Calculations on In4As3P (Cm, no. 8) with r2SCAN yield a formation enthalpy of -0.4 eV atom⁻¹.